Calculated properties

Al2Ge2O7 in C2/m, monoclinic, at a pressure of 9 GPa by r²SCAN → mean electron effective mass 0.38 m_e
SiBr3 in R-3, rhombohedral by rev-vdW-DF2 (remark: doubtful: two programs disagree under rev-vdW-DF2) → mean electron effective mass 0.97 m_e
KGaC2O6 in R-3 by HSE06 → mean electron effective mass 0.97 m_e
tetragonal HfO2, +0.8% uniaxial strain parallel to [110] by HSE06 (remark: doubtful: the result may have an error that comes from the set-up or the analysis) → mean electron effective mass 0.80 m_e
beta-KrF2 by rev-vdW-DF2 (remark: doubtful) → mean electron effective mass 1.16 m_e
Pb3SSe2 in P-3m1 by WC (remark: doubtful: the gap is so narrow that the bands may be inverted) → mean electron effective mass 0.12 m_e
CdAl4SbAs3Se in Pm, monoclinic, +0.75% (100) biaxial strain by r²SCAN → mean electron effective mass 0.13 m_e
GeGaBiSe in P3m1, trigonal by BEEF-vdW → mean electron effective mass 0.20 m_e
LaBr3 in R-3 by HSE06+D3 → mean electron effective mass 1.94 m_e
CdBe4S3Te2 in Imm2, +2.25% shear strain between [001] and [100] by GGA-PBEsol → mean electron effective mass 0.56 m_e
CTe2 in P42/mnm, at 2 GPa by rVV10 (remark: doubtful) → mean electron effective mass 0.44 m_e
AlGa6As7 in R3m, rhombohedral by r²SCAN → mean electron effective mass 0.06 m_e
Cs2PdO2 in Immm, orthorhombic by LMBJ → mean electron effective mass 1.23 m_e
ordered Sn1.5SiGe0.5N4 in Cm, monoclinic, at a pressure of 5 GPa by HSE06 → mean electron effective mass 0.29 m_e
Li2CdSiS2Se2 in Pm, monoclinic by r²SCAN → mean electron effective mass 0.26 m_e
PPbF7 in P-1, triclinic by r2SCAN+rVV10 → mean electron effective mass 1.26 m_e
HfSn2S5Se in Cm, at 1.5 GPa by rev-vdW-DF2 → mean electron effective mass 1.06 m_e
ordered Mg0.5Hg0.5S in C2/c, monoclinic by r²SCAN (remark: doubtful) → mean electron effective mass 0.30 m_e
Hg2Zn4S3Se3 in P3m1, trigonal by r²SCAN → mean electron effective mass 0.11 m_e
InTlF6 in R-3, on the lattice of InRhF6 by HSE06 → mean electron effective mass 0.51 m_e
C4H3Cl2NS in P21/c, monoclinic, at a pressure of 1.5 GPa by LDA → mean electron effective mass 1.47 m_e
C6H9N5Pd in P-1, triclinic, at a pressure of 8 GPa by rVV10 (remark: doubtful) → mean electron effective mass 3.79 m_e
C8H7NS2 in P21, monoclinic by rVV10 (remark: doubtful) → mean electron effective mass 3.23 m_e
NiGeF4 in C2/c, monoclinic by GGA-PBEsol (remark: doubtful) → mean electron effective mass 2.89 m_e